DFT results

adsorbed SiBr2Cl2 on Si–Ti-terminated C54-TiSi2(131) (lattice constants ordered a < b < c) by optB88-vdW//rev-vdW-DF2 (remark: the same calculation in rev-vdW-DF2 missed its lab check; some starts fell apart, so it may be short-lived) => Ead (negative = bound) -0.98 eV, ΔE_form (ref. HCl(g), SiH4(g), HBr(g), H2(g)) -4.14 eV
2H-MoTe2, Bi substituting for Te (BiTe) by DD-RSH-CAM (remark: this method missed its lab check) => highest thermodynamically stable charge state 0.00 e, lowest charge state that is stable -1 e
elementary step CH3C(CH2)N* + * → CH3CN* + CH2* on Cu(111) by rev-vdW-DF2 (remark: not checked against measurements) => ΔEr (each adsorbed species calculated separately) 1.09 eV
reaction MoO2Br2* + Si* → MoO2Br* + SiBr* on Si-terminated tetragonal MoSi2(112) precovered with 12.1 O per nm², 1.24 nm² cell by harmonic transition-state theory on rev-vdW-DF2 (remark: this method missed its lab check on clean surfaces' barriers; the surface itself rearranges; the layer has a lower arrangement that the search missed; the barrier may be too high, as the path starts above the reactants' lowest state; the saddle has no imaginary mode on a rigid slab; the layer rearranges into a higher form than its reference, and a lower one may exist; may include a further rebuilding of the surface) => log10 kb (s⁻¹ per site, unit coverages) at 300 °C -14.1